formula  space group  method  average volume per atom [Å³ per atom]
Cl6PoRb2  No. 225  DFT-PBEsol  30.4
AuCu4Hf  No. 216  OFR2  13.4